DFT results

Crystal  Space group  Case  Functional  Remark  Result
rubidium titanium oxide Rb2Ti2O5  C2/m  -  r²SCAN+U  -  mean atomic volume 17 Å³ per atom
Hf2Fe7  C2/m  -  r2SCAN  -  mean atomic volume 14 Å³ per atom
cerium rhodium germanide Ce2RhGe3  Pmm2  -  r2SCAN  -  crystallographic density Dx 7.57 g/cm^3; decomposition energy ΔEd (compound minus competing phases) 46 meV atom⁻¹; cohesive energy 5.03 eV per atom; density of states at the Fermi energy 0.71 per eV per atom
SrPd2Ag3 intermetallic  P6/mmm  (11-21) face  r2SCAN  -  r²SCAN adsorption energy of OH -0.82 eV; r²SCAN adsorption energy of OOH 2.53 eV; r2SCAN adsorption energy difference (OH minus OOH) -3.354 eV
Sc2SeS2  Immm  -  r2SCAN  -  magnetic moment 0.0 μB/atom
strontium gallium germanide Sr2Ga7Ge  P4mm  -  r²SCAN+rVV10  -  crystallographic density Dx 5.85 g/cm^3; decomposition energy ΔEd (compound minus competing phases) 20 meV atom⁻¹; cohesive energy 3.38 eV per atom; density of states at the Fermi energy 0.23 per eV per atom
CaLa2Mn6Rh7O24  R-3  -  HSE06  the magnetic order is undecided  magnetic moment 0.0 μB/atom
TiRe3 intermetallic  P4/mmm  -  r2SCAN  -  B0 308 GPa
MgGa2GeN4  I-42m  -  HSE06  -  electron Fermi-surface complexity factor calculated with the HSE06 hybrid functional 1; effective mass m* of electrons along the axis of smallest mass from the HSE06 hybrid functional 0.23 m0; maximum eigenvalue of the electron effective mass tensor at the HSE06 level 0.23 m0; minimum vertical separation between the two lowest conduction bands near the CBM (HSE06) 0.99 eV; assured electron Fermi-surface complexity factor Nv*K* at the HSE06 level 1; assured electron density-of-states effective mass (HSE06) 0.22 m0
scandium zirconium nitride ScZr3N4  Cmmm  -  r2SCAN  -  B0 251 GPa
ZnGa2GeN4  Pmn21  -  a search for surface states (r²SCAN)  -  computed portion of the bandgap spanned by surface states 0.15 eV; computed in-gap extent of occupied surface states above the bulk VBM 0.12 eV; computed intrusion of empty surface bands into the bulk gap 0.03 eV
PuMnAl2 intermetallic  Cmcm  (100) face  r2SCAN  -  r²SCAN ΔE_ads(F) -2.436 eV
bismuth scandium tungsten oxide Bi15Sc16WO48  R3  -  r2SCAN  the magnetic order is undecided  magnetic moment 0.0 μB/atom
Ir8Ge8Cl  Cm  no spin  r2SCAN  -  formation energy from the elements -0.1 eV per atom
Sc2CO  R-3m  -  r²SCAN+rVV10  -  B0 176 GPa
yttrium ruthenium fluoride Y11RuF36  P1  -  r²SCAN0  the magnetic order is undecided  site magnetic moment (max.) 3.60 Bohr magnetons; net magnetization 0.11 T
LaCoSbO  P4/nmm  -  r2SCAN  -  magnetic moment 0.0 μB/atom
shandite-type Co3InSnS2  -  -  r²SCAN+rVV10  -  magnetic moment 0.0 μB/atom
Hf7Nb(P2O7)8  P1  -  r2SCAN  -  crystallographic density Dx 3.86 g/cm^3; decomposition energy ΔEd (compound minus competing phases) 1 meV atom⁻¹; cohesive energy 6.14 eV per atom
Ba2Ta2O7  Cmcm  Rb on Ba's site  r²SCAN, against HSE06's band edges  -  defect donor level below the conduction band edge 3.23 eV; acceptor charge transition level referenced to the VBM 1.17 eV; depth of the defect's deepest level from the nearer band edge 1.17 eV
Ba2NiScPO3  P4/nmm  -  r2SCAN  -  B0 95 GPa
hafnium zirconium carbide HfZr4C4  P-1  (1-31) face  r2SCAN  -  WF 3.4 eV
lithium bismuth antimonide Li8BiSb2  Immm  -  r²SCAN+rVV10  -  crystallographic density Dx 4.01 g/cm^3; decomposition energy ΔEd (compound minus competing phases) 30 meV atom⁻¹; cohesive energy 2.57 eV per atom; density of states at the Fermi energy 0.30 per eV per atom
rutile-type IrO2  -  -  r²SCAN+rVV10  -  magnetic moment 0.0 μB/atom